Computed values

According to DFT-PBEsol, PtNi3Si4 [Pm, monoclinic] has an average DOS within approximately ±0.4 eV of the Fermi level of 0.281 states/eV per atom.
At the DFT-PBEsol level, SiHfO4 (100) [P4/nbm, tetragonal] (thickness t = 10.1 Å) shows a CBM depth below vacuum of 3.60 eV.
At the rSCAN level, a neutral Sn-on-Cd antisite defect in CdSnO3 [C2/m, monoclinic] (30-atom cell, μi = μi(pure element)) (remark: doubtful: it includes the strain energy of another functional's geometry) shows an E_form of 0.39 eV.
At the DFT-PBEsol level, Si-site Ga (site 1 of 4) in TiNbSi4 [Pmma, orthorhombic] (dopant: Ga, 12.5%) shows a unit-cell parameter a of 3.608 Å, a length of lattice vector b of 3.539 Å, a c-axis length of 13.56 Å, an average nearest-neighbor distance at the 12-coordinate dopant site of 2.755 Å and a relative change in mean atomic volume of 1.034 %.
According to DFT-PBEsol, Sb substituting for Bi in Li3Bi [P63/mmc] (1 in 6) has a ΔE_sub of -0.33 eV.
According to B3LYP, Sc6Ga2BAl3N12 [P31m, trigonal] has a calculated Eg of 3.89 eV.
According to DFT-PBE, a (010)-oriented film of V2O5 (ca. 12 Å thick, outermost oxygen exchanged for selenium) has a CBM depth below vacuum of 5.25 eV.
At the DFT-PBE level, LiAg3Cl4 [Pm-3m, cubic] (remark: doubtful: it includes the strain energy of another functional's geometry) shows a formation energy referenced to the Fm-3m phases of LiCl and AgCl of 17.32 meV/atom.